Computed values

formula  system  method  remark  result
methylated amorphous SiO2 (a model of SiOCH), with 2.8 Si-CH3 and 1.4 OH per nm²  (tert-butyl)phosphine adsorbed, 1.45 nm² cell, gas at 10 Pa  transition-state theory on HSE06-D3(BJ)//r2SCAN+rVV10  not checked against measurements; one patch of a glass that a learned potential made; the slab may have a lower form  lg θeq for molecular adsorption at 250 °C, with no reactions considered -6.0
bare molybdenum(110)  bis(tert-butylimido)bis(dimethylamido)molybdenum adsorbed on a full inhibitor layer of 3-hexyne (bound by hexyne → C6H9* + ½ H2; 3.3 per nm²), 1.54 nm² supercell, gas pressure 10 Pa  transition-state theory on r2SCAN+rVV10  not checked against measurements; with estimated vibrations  lg θeq for molecular adsorption at 250 °C, with no reactions considered -9.0
amorphous HfO₂ with 6.7×10¹⁴ OH/cm²  tetrakis(dimethylamido)hafnium adsorbed on a full inhibitor layer of pivalic acid (bound by tBuCOOH + OH* → C5H9O2* + H2O; 3.3 per nm²), less one molecule per cell,, 1.19 nm² supercell, gas pressure 10 Pa  transition-state theory on HSE06-D3(BJ)//r2SCAN+rVV10  not checked against measurements; one patch of a glass that a learned potential made; with estimated vibrations  lg θeq for molecular adsorption at 250 °C, with no reactions considered -5.1
bare ruthenium(0001)  trimethylaluminium adsorbed on a full inhibitor layer of aniline (bound by aniline → C6H6N* + ½ H2; 1.9 per nm²), 1.57 nm² supercell, gas pressure 10 Pa  transition-state theory on r2SCAN+rVV10  not checked against measurements; with estimated vibrations  lg θeq for molecular adsorption at 250 °C, with no reactions considered 0.0
Cu2O(100) with 5.6 bridging OH per nm² (a model of copper's native oxide)  tricarbonyl(trimethylenemethane)ruthenium adsorbed on a full inhibitor layer of 3-hexyne (bound by hexyne + H* → C6H11*; 2.8 per nm²), less one molecule per cell,, 1.43 nm² cell, gas at 10 Pa  transition-state theory on r2SCAN+rVV10  not checked against measurements; with estimated vibrations  lg θeq for molecular adsorption at 250 °C, with no reactions considered -6.4
clean (100) surface of TiN  MoCl5 adsorbed on a full inhibitor layer of butylamine (bound by BuNH2 → C4H10N* + ½ H2; 5.6 per nm²), 1.78 nm² supercell, gas pressure 10 Pa  transition-state theory on rev-vdW-DF2//r2SCAN+rVV10  not checked against measurements; the adsorbed precursor is ionized, so this holds only at about one per cell; with estimated vibrations  lg θeq for molecular adsorption at 400 °C, with no reactions considered -4.7
amorphous Si₃N₄ with surface densities of 4.3 NH₂ and 4.3 NH per nm²  bis(2,4-dimethylpentadienyl)ruthenium adsorbed on a full inhibitor layer of acetic acid (bound by AcOH + NH2* → C2H3O2* + NH3; 4.3 per nm²), 1.16 nm² supercell, gas pressure 10 Pa  transition-state theory on rev-vdW-DF2//r2SCAN+rVV10  not checked against measurements; one patch of a glass that a learned potential made; the slab has a lower form; with estimated vibrations  lg θeq for molecular adsorption at 250 °C, with no reactions considered -9.5
bare W(110)  tetrakis(tert-butoxo)hafnium adsorbed on a full inhibitor layer of butylphosphonic acid (bound by BuPO3H2 → PC4H10O3* + ½ H2; 5.4 per nm²), less one molecule per cell,, 1.48 nm² cell, gas at 10 Pa  transition-state theory on r2SCAN+rVV10  not checked against measurements; the reference layer relaxed to a lower form; with estimated vibrations  lg θeq for molecular adsorption at 250 °C, with no reactions considered -9.6
amorphous TiO₂ with 4.1×10¹⁴ OH/cm²  tricarbonyl(trimethylenemethane)ruthenium adsorbed on a full inhibitor layer of butanethiol (bound by BuSH + OH* → C4H9S* + H2O; 2.7 per nm²), 1.46 nm² supercell, gas pressure 10 Pa  transition-state theory on r2SCAN+rVV10  not checked against measurements; one patch of a glass that a learned potential made; with estimated vibrations  lg θeq for molecular adsorption at 250 °C, with no reactions considered -7.2
hydroxylated ZrO₂(1̄11) in the monoclinic phase, with 4.5 bridging OH/nm²  HfCl4 adsorbed on a full inhibitor layer of trimethoxy(propyl)silane (bound by Si(nPr)(OMe)3 + H* → SiC5H13O2* + CH4O; 2.3 per nm²), 1.33 nm² supercell, gas pressure 10 Pa  transition-state theory on HSE06-D3(BJ)//r2SCAN+rVV10  not checked against measurements; with estimated vibrations  lg θeq for molecular adsorption at 250 °C, with no reactions considered -8.0
amorphous Al₂O₃ with 7.2×10¹⁴ OH/cm²  tricarbonyl(trimethylenemethane)ruthenium adsorbed on a full inhibitor layer of butylphosphonic acid (bound by BuPO3H2 + OH* → PC4H10O3* + H2O; 5.4 per nm²), 1.11 nm² supercell, gas pressure 10 Pa  transition-state theory on HSE06-D3(BJ)//r2SCAN+rVV10  not checked against measurements; one patch of a glass that a learned potential made; the reference layer relaxed to a lower form; the slab has a lower form; with estimated vibrations  lg θeq for molecular adsorption at 250 °C, with no reactions considered -9.3
amorphous Ta₂O₅ with 4.7×10¹⁴ OH/cm²  bis(ethylcyclopentadienyl)ruthenium adsorbed on a full inhibitor layer of ethanol (bound by EtOH + OH* → C2H5O* + H2O; 4.7 per nm²), 1.27 nm² supercell, gas pressure 10 Pa  transition-state theory on r2SCAN+rVV10  not checked against measurements; one patch of a glass that a learned potential made; the slab has a lower form; with estimated vibrations  lg θeq for molecular adsorption at 250 °C, with no reactions considered -9.1
OH-terminated a-MoO₃ (4.1 OH/nm²) as a model for molybdenum native oxide  RuO4 adsorbed, 1.46 nm² supercell, gas pressure 10 Pa  transition-state theory on r2SCAN+rVV10  not checked against measurements; one patch of a glass that a learned potential made  lg θeq for molecular adsorption at 250 °C, with no reactions considered -6.8
amorphous Si2N2O with 1.7 NH2, 3.4 OH and 3.4 NH per nm²  tetrakis(ethylmethylamido)hafnium adsorbed, 1.18 nm² cell, gas at 10 Pa  transition-state theory on HSE06-D3(BJ)//r2SCAN+rVV10  not checked against measurements; crowded by its periodic images; one patch of a glass that a learned potential made; the slab has a lower form  lg θeq for molecular adsorption at 250 °C, with no reactions considered -5.9
bare copper(111)  RuO4 adsorbed on a full inhibitor layer of ethanol (bound by EtOH → C2H5O* + ½ H2; 4.7 per nm²), 1.48 nm² supercell, gas pressure 10 Pa  transition-state theory on r2SCAN+rVV10  not checked against measurements; the inhibitors move aside, over an unknown barrier; with estimated vibrations  lg θeq for molecular adsorption at 250 °C, with no reactions considered 0.0
pristine Ge(100) with tilted dimers in a p(2×2) arrangement  methylsilane adsorbed, 1.28 nm² supercell, gas pressure 10 Pa  transition-state theory on optB88-vdW//r2SCAN+rVV10  not checked against measurements  lg θeq for molecular adsorption at 250 °C, with no reactions considered -7.2